Q: What does HISS+SOC give for rhombohedral Pt (R-3m)?
A: The computed band gap E_g is 0.00 eV.
As measured, Pt (Fm-3m) has a band gap of 0 eV (a metal, no gap).

Q: What does WC give for TlVF8 (Amm2) (-1% uniaxial strain along [001])?
A: The computed band gap E_g is 1.61 eV.

Q: What does HSE06 give for trigonal CuMnLi14O9 (P3) ((0001)-plane biaxial strain: +2%) (remark: doubtful)?
A: The computed band gap E_g is 0.90 eV.

Task: estimate the r²SCAN result for trigonal Li3FrS2 (P-3m1).
Answer: computed band gap E_g 2.96 eV